According to r2SCAN meta-GGA, ZnIr$_{5}$Sc$_{6}$ (No. 71) has a formation energy of -1.01 eV per atom.
According to r2SCAN meta-GGA, SrPdCu2Ga4 (R-3m) has a formation energy of -0.36 eV per atom.
According to r2SCAN meta-GGA, Al$_{10}$NiLa$_{2}$ (No. 139) has a formation energy of -0.42 eV per atom.
At the r2SCAN+rVV10 level, neon (No. 225) shows a formation energy of -0.07 eV per atom.
At the r2SCAN meta-GGA level, V$_{5}$Ge (No. 65) shows a formation energy of -0.22 eV per atom.
At the r2SCAN meta-GGA level, SnPbCa$_{2}$S$_{4}$ (No. 10) shows a formation energy of -1.46 eV per atom.
At the r2SCAN+U level, TiBaF$_{5}$ (No. 15) shows a formation energy of -3.90 eV per atom.
According to r2SCAN+rVV10, C$_{9}$H$_{11}$MnN$_{9}$O$_{2}$ (No. 15) has a formation energy of -0.03 eV per atom.
At the r2SCAN meta-GGA level, Cr$_{2}$WTi (No. 225) shows a formation energy of 0.10 eV per atom.
At the r2SCAN meta-GGA level, AgMg$_{3}$Ca$_{6}$ (No. 11) shows a formation energy of -0.08 eV per atom.
At the r2SCAN+rVV10 level, PtHF$_{6}$ (No. 12) shows a formation energy of -1.42 eV per atom.
At the r2SCAN meta-GGA level, PbTeF$_{6}$ (No. 14) shows a formation energy of -2.39 eV per atom.
According to r2SCAN+rVV10, UCuRbTe$_{3}$ (No. 63) has a formation energy of -0.95 eV per atom.
At the r2SCAN+rVV10 level, CsRhIrSb2 (I-4m2) shows a formation energy of -0.47 eV per atom.
At the r2SCAN meta-GGA level, NpLiNaF$_{6}$ (No. 163) shows a formation energy of -3.56 eV per atom.
According to r2SCAN meta-GGA, Zn$_{7}$Mg$_{12}$Ba$_{2}$ (No. 174) has a formation energy of -0.11 eV per atom.
According to r2SCAN meta-GGA, Sn$_{2}$Au$_{8}$Ge (No. 12) has a formation energy of 0.06 eV per atom.
At the r2SCAN meta-GGA level, K$_{2}$Mg[B$_{6}$O$_{7}$(OH)$_{6}$]$_{2}$·4H$_{2}$O (No. 2) shows a formation energy of -1.91 eV per atom.
At the r2SCAN+rVV10 level, BiEu$_{2}$Ba$_{2}$SbO (No. 107) shows a formation energy of -1.84 eV per atom.
At the r2SCAN meta-GGA level, GaZn$_{3}$Ag$_{12}$ (No. 123) shows a formation energy of 0.00 eV per atom.
According to r2SCAN meta-GGA, Ca$_{8}$Si$_{11}$ (No. 44) has a formation energy of -0.49 eV per atom.
According to r2SCAN meta-GGA, PtCuLi$_{2}$O$_{4}$ (No. 10) has a formation energy of -1.27 eV per atom.
According to r2SCAN meta-GGA, Ga$_{3}$La$_{10}$Ge$_{3}$ (No. 189) has a formation energy of -0.65 eV per atom.
At the r2SCAN meta-GGA level, AlFe$_{2}$VB$_{4}$ (No. 47) shows a formation energy of -0.49 eV per atom.
At the r2SCAN meta-GGA level, YMnSi2 (P21/m) shows a formation energy of -0.64 eV per atom.
At the r2SCAN meta-GGA level, RhErB$_{4}$ (No. 55) shows a formation energy of -0.70 eV per atom.
At the r2SCAN meta-GGA level, Au$_{11}$PdBa (No. 12) shows a formation energy of -0.24 eV per atom.
At the r2SCAN meta-GGA level, AlMoW$_{2}$ (No. 40) shows a formation energy of -0.14 eV per atom.
At the r2SCAN+rVV10 level, MoZnPoO$_{6}$ (No. 18) shows a formation energy of -1.71 eV per atom.
According to r2SCAN meta-GGA, AgRhSr (No. 74) has a formation energy of -0.23 eV per atom.
According to r2SCAN meta-GGA, CrTlKO$_{4}$ (No. 63) has a formation energy of -1.81 eV per atom.
At the r2SCAN meta-GGA level, AlAg$_{5}$Mg$_{6}$ (No. 71) shows a formation energy of -0.17 eV per atom.